Simulation summary

## Cd2Si3Se8 [P-4, no. 81], Al substituting for Si
the study of a defect (r2SCAN, against HSE06's band edges, with one trapped carrier's self-interaction removed) results
defect formation energy at mid-gap under the most favorable growth conditions: 0.00 eV

## BaSrAl2Ge2N6 [Pmc21], K on Ba's site
the study of a defect (r2SCAN, against HSE06's band edges) results
defect formation energy at mid-gap under the most favorable growth conditions: 0.38 eV

## BiAsO4 [I41/a], interstitial Cl
the study of a defect (r2SCAN, against HSE06's band edges) results
defect formation energy at mid-gap under the most favorable growth conditions: 4.30 eV
formation energy of interstitial Cl at mid-gap, referenced to elemental Cl: 3.10 eV

## orthorhombic SiS2 [Ibam], B on Si's site
the study of a defect (r2SCAN+rVV10, against HSE06's band edges) results
defect formation energy at mid-gap under the most favorable growth conditions: 0.71 eV

## ordered Ga0.375Al0.625Sb [P-4, no. 81], H interstitial
the study of a defect (r2SCAN+rVV10, against HSE06's band edges) results
defect formation energy at mid-gap under the most favorable growth conditions: 1.64 eV

## Cu2ZnSiSe4 [P-42m, no. 111], H interstitial
the study of a defect (r2SCAN, against HSE06's band edges) results
defect formation energy at mid-gap under the most favorable growth conditions: 1.77 eV

## KCuZnTiSe3S [Ama2, no. 40], P substituting for S
the study of a defect (r2SCAN, against HSE06's band edges, with one trapped carrier's self-interaction removed) results
defect formation energy at mid-gap under the most favorable growth conditions: 2.39 eV

## HgBe2Te3 [Pmn2_1, no. 31], H interstitial
the study of a defect (r2SCAN+rVV10, against HSE06's band edges) results
defect formation energy at mid-gap under the most favorable growth conditions: 1.19 eV

## MgWO4 [C2/m, no. 12], Cl interstitial
the study of a defect (r2SCAN, against HSE06's band edges) results
defect formation energy at mid-gap under the most favorable growth conditions: 1.78 eV
formation energy of interstitial Cl at mid-gap, referenced to elemental Cl: 0.58 eV

## K5In4Br9 [I4/mmm], interstitial H
the study of a defect (r2SCAN+rVV10, against HSE06's band edges, with one trapped carrier's self-interaction removed) results
defect formation energy at mid-gap under the most favorable growth conditions: 1.45 eV

## Ca4Sn3Te7 [R-3m, no. 166], H interstitial
the study of a defect (r2SCAN+rVV10, against HSE06's band edges) results
defect formation energy at mid-gap under the most favorable growth conditions: 1.49 eV

## RbCu2I3 [Pnma, no. 62], Te substituting for I
the study of a defect (r2SCAN+rVV10, against HSE06's band edges) results
defect formation energy at mid-gap under the most favorable growth conditions: 0.19 eV

## K2Pt3S4 [Fmmm, no. 69], P substituting for S
the study of a defect (r2SCAN, against HSE06's band edges) results
defect formation energy at mid-gap under the most favorable growth conditions: 0.94 eV

## Ca3In2P4 [Pnnm, no. 58], Na interstitial
the study of a defect (r2SCAN, against HSE06's band edges) results
defect formation energy at mid-gap under the most favorable growth conditions: 0.67 eV
midgap interstitial formation energy E_form relative to the elemental phase: 0.16 eV

## WN2 [P6_3/mmc, no. 194], H interstitial
the study of a defect (r2SCAN, against HSE06's band edges) results
defect formation energy at mid-gap under the most favorable growth conditions: 3.18 eV

## Zn3Ga4Al3Ge3N13 [P6_3, no. 173], C substituting for N
the study of a defect (r2SCAN, against HSE06's band edges, with one trapped carrier's self-interaction removed) results
defect formation energy at mid-gap under the most favorable growth conditions: 1.08 eV

## RbSnBr2Cl [Pnma, no. 62], H interstitial
the study of a defect (r2SCAN, against HSE06's band edges) results
defect formation energy at mid-gap under the most favorable growth conditions: 0.92 eV

## Cu3HgTeI3 [R3m, no. 160], H interstitial
the study of a defect (r2SCAN, against HSE06's band edges) results
defect formation energy at mid-gap under the most favorable growth conditions: 1.51 eV

## Be13C5N2 [C2, no. 5], H interstitial
the study of a defect (r2SCAN, against HSE06's band edges) results
defect formation energy at mid-gap under the most favorable growth conditions: 1.65 eV

## BaTi2O5 [C2, no. 5], H interstitial
the study of a defect (r2SCAN, against HSE06's band edges, with one trapped carrier's self-interaction removed) results
defect formation energy at mid-gap under the most favorable growth conditions: -0.25 eV

## Li13InNb14O28 [P-3, no. 147], H interstitial
the study of a defect (r2SCAN, against HSE06's band edges) results
defect formation energy at mid-gap under the most favorable growth conditions: 2.69 eV

## Y3AlO6 [Cmc2_1, no. 36], H interstitial
the study of a defect (r2SCAN, against HSE06's band edges) results
defect formation energy at mid-gap under the most favorable growth conditions: 1.41 eV

## AlHf2TaO8 [P2, no. 3], Ni interstitial
the study of a defect (r2SCAN, against HSE06's band edges) results
defect formation energy at mid-gap under the most favorable growth conditions: 1.16 eV
formation energy of interstitial Ni at mid-gap, referenced to elemental Ni: 1.16 eV

## CaAgHgScO4 [P2/m, no. 10], Na substituting for Ca
the study of a defect (r2SCAN, against HSE06's band edges, with one trapped carrier's self-interaction removed) results
defect formation energy at mid-gap under the most favorable growth conditions: -0.12 eV

## Cu2ZnSiTe4 [Pmn2_1, no. 31], H interstitial
the study of a defect (r2SCAN, against HSE06's band edges) results
defect formation energy at mid-gap under the most favorable growth conditions: 1.42 eV

## Ga8BiAs7 [F-43m, no. 216], H interstitial
the study of a defect (r2SCAN, against HSE06's band edges) results
defect formation energy at mid-gap under the most favorable growth conditions: 1.94 eV

## Be2GaAlSbAsTe2 [R3m, no. 160], H interstitial
the study of a defect (r2SCAN+rVV10, against HSE06's band edges) results
defect formation energy at mid-gap under the most favorable growth conditions: 1.14 eV

## AlSi3C3N [P3m1, no. 156], B substituting for C
the study of a defect (r2SCAN, against HSE06's band edges, with one trapped carrier's self-interaction removed) results
defect formation energy at mid-gap under the most favorable growth conditions: 1.16 eV

## Be4Se3S [P63mc], As on Se's site
the study of a defect (r2SCAN, against HSE06's band edges, with one trapped carrier's self-interaction removed) results
defect formation energy at mid-gap under the most favorable growth conditions: 0.20 eV

## InGaS3 [P61], Zn on Ga's site
the study of a defect (r2SCAN, against HSE06's band edges) results
defect formation energy at mid-gap under the most favorable growth conditions: 0.72 eV

## CdAl2SiAs4 [I-42m, no. 121], H interstitial
the study of a defect (r2SCAN+rVV10, against HSE06's band edges) results
defect formation energy at mid-gap under the most favorable growth conditions: 1.85 eV

## In7Te10 [R32, no. 155], Sb substituting for Te
the study of a defect (r2SCAN+rVV10, against HSE06's band edges) results
defect formation energy at mid-gap under the most favorable growth conditions: 0.61 eV